Computed values

At the HSE06 level, ordered Rb₀.₅K₀.₅SrSb (P4mm, no. 99) shows a calculated electronic band gap of 1.7 eV.
According to PBEsol, ordered CuGa₀.₅Al₀.₅O₂ (P3̄m1, no. 164) (under 8 GPa pressure) (remark: without LO-TO splitting) has an ω_max(Γ) of 815 cm⁻¹.
According to PBEsol, ordered In₀.₈Ga₀.₂As₀.₆Sb₀.₄ (R3m, no. 160) (under biaxial strain of +1.5% in the (112̄0) plane) has a minimum optical phonon frequency ω_min at the Γ point (imaginary modes negative) of 26.11 cm⁻¹.
According to PET-OMAD-S (machine-learned potential), ordered AlAs₀.₇₅Sb₀.₂₅ (Pmm2, no. 25) (under biaxial strain of +0.5% in the (001) plane) has an atomic volume of 24 Å^3/atom.
According to GFN1-xTB (tight binding), 3R-niobium disulphide (shear strain of +0.75% between the [112̄0] and [11̄00] directions) has a density of states within about 0.2 eV of the Fermi energy of 1.402 states/eV per atom, an avg. Fermi velocity vF of 1.159 10⁵ m/s, an elastic strain energy of 0.102 meV/atom and a σ_shear of 0.251 GPa.
According to PBEsol, BaLaAuO4 (I4mm) (on the lattice of BaLaCuO4) has a minimum optical phonon frequency ω_min at the Γ point (imaginary modes negative) of 60.74 cm⁻¹.
At the PBEsol level, AgCu₂I₄ (I4̄, no. 82) shows a density of states within about 0.2 eV of the Fermi energy of 0.710 states/eV per atom, a polycrystalline shear modulus in the Voigt-Reuss-Hill approximation of 8.93 GPa, a Young's modulus E in the Hill approximation of 23.51 GPa, an elastic constant C11 of 27.36 GPa, an elastic constant C12 of 16.60 GPa and an elastic constant C13 of 18.47 GPa.
At the HSE06 level, Sc₂InYN₄ (P2/m, no. 10) shows a calculated electronic band gap of 1.9 eV.
At the PBEsol level, ordered Fe₃Sn₀.₅Ge₀.₅ (P4/mmm, no. 123) shows a bulk modulus B of 195 GPa.
At the rSCAN level, CoN (F-43m) shows a density of states within about 0.2 eV of the Fermi energy of 0.716 states/eV per atom and an avg. Fermi velocity vF of 5.016 10⁵ m/s.
According to PET-OMat-S (machine-learned potential), CaMn₂P₂ (P3̄m1, no. 164) has a heat of formation of -0.7 eV per atom.
At the SevenNet-0 (machine-learned potential) level, Sr₆SnPbNF (F4̄3m, no. 216) shows an isotropic aggregate VP of 3.214 km s⁻¹, a polycrystalline transverse sound velocity of 1.741 km s⁻¹ and a Debye temperature (elastic) of 186.6 K.
At the r²SCAN+D3(BJ) level, Hf2SnSTe5 (Cm) shows a density of states within about 0.4 eV of the Fermi energy of 0.349 states/eV per atom, a polycrystalline shear modulus in the Voigt-Reuss-Hill approximation of 12.63 GPa, a Young's modulus E in the Hill approximation of 31.80 GPa, a max. Γ phonon freq. (computed cell) of 310.3 cm⁻¹ and a Poisson's ratio (Hill) of 0.259.
According to PET-OMat-S+D3(BJ) (machine-learned potential), AgMn₂GaSe₄ (I4̄2m, no. 121) (remark: not the ground state) has a heat of formation of -0.4 eV per atom.
At the HSE06 level, Ti₃Mo₂ (R3̄m, no. 166) shows a minimum optical phonon frequency ω_min at the Γ point (imaginary modes negative) of 146.4 cm⁻¹.
According to r²SCAN+D3(BJ), Na3LiCl2I2 (C2) (remark: doubtful) has a directionally averaged hole effective mass (harmonic mean) of 5.013 m0.